Calculated properties

With DFT (PBEsol), we obtain for a neutral Ca vacancy (V_Ca) (site 2 of 2) in Ca₂AgO₆I in R3 (30 atoms per supercell) (remark: doubtful: the moment doesn't fit the electron count, so bands are partly filled on this k-mesh) a total spin moment per cell of 0.566 μB and a largest atomic spin magnetic moment of 0.129 μB.

With r2SCAN+rVV10, we obtain for W substituting for Ni (site 1 of 2) in BaNi4O8 in R-3m (6.25% W) a total spin moment per cell of 10 μB and a largest atomic spin magnetic moment of 0.998 μB.

Calculations on an As-on-Se substitution (As_Se) (site 2 of 4) in Mo₂CrS₂Se₄ in P3m1 (1/16 substitution) with r2SCAN+rVV10 (remark: doubtful: the moment doesn't fit the electron count, so bands are partly filled on this k-mesh) yield a total spin moment per cell of 8.384 μB and a largest atomic spin magnetic moment of 2.397 μB.

With Hartree-Fock, we obtain for a Si-on-O substitution (Si_O) (site 3 of 5) in monoclinic yttrium(III) oxide (1/27 substitution) a total spin moment per cell of 2 μB and a largest atomic spin magnetic moment of 0.929 μB.

Calculations on Rb substituting for Sr in SrCa3O4 in Pm-3m (1 in 8) with DFT (r2SCAN) yield a total spin moment per cell of 1 μB and a largest atomic spin magnetic moment of 0.161 μB.

With DFT (r2SCAN), we obtain for a neutral Zr-on-Ba antisite (14-fold site) in Ba2ZrTiN4 in P4mm (32-atom cell) (remark: doubtful: the moment doesn't fit the electron count, so bands are partly filled on this k-mesh) a total spin moment per cell of 0.533 μB and a largest atomic spin magnetic moment of 0.072 μB.

Calculations on a Bi-on-Se substitution (Bi_Se) (site 2 of 2) in BaSc₂Se₄O₁₂ in P1̄ (1/8 substitution) with DFT (PBEsol) yield a total spin moment per cell of 1 μB and a largest atomic spin magnetic moment of 0.226 μB.

With WC, we obtain for a Bi-on-Si substitution (Bi_Si) in modified spinel dimagnesium silicate (1/4 substitution) a total spin moment per cell of 0.968 μB and a largest atomic spin magnetic moment of 0.253 μB.

With r2SCAN+rVV10, we obtain for Pb substituting for Sb in Rb2SbF5 in Cmcm (1 in 4) a total spin moment per cell of 1 μB and a largest atomic spin magnetic moment of 0.160 μB.

With TPSS, we obtain for an Ag-on-Si substitution (Ag_Si) (site 1 of 2) in 4H-carborundum in P6₃mc (1/16 substitution) (remark: doubtful) a total spin moment per cell of 1.062 μB.

With mBEEF, we obtain for a Mo-on-Sn substitution (Mo_Sn) in rutile stannic oxide (1/8 substitution) a total spin moment per cell of 1.994 μB and a largest atomic spin magnetic moment of 1.701 μB.

Calculations on an In-on-Hf substitution (In_Hf) in SrCaHf₂O₆ in Imm2 (1/6 substitution) with r2SCAN+rVV10 yield a total spin moment per cell of 1 μB and a largest atomic spin magnetic moment of 0.143 μB.